Ba3Ag2Ga4 (C2/m) by r2SCAN meta-GGA -> volume 28.9 Å³ per atom
orthorhombic Ir3RuNb4 (Pmmm) by r2SCAN meta-GGA -> volume 15.8 Å³ per atom
K4MnNp3O12 (Im-3m) by r²SCAN+U -> volume 15.0 Å³ per atom
trigonal TiPuBaO6 (P-31c) by r2SCAN meta-GGA -> volume 16.0 Å³ per atom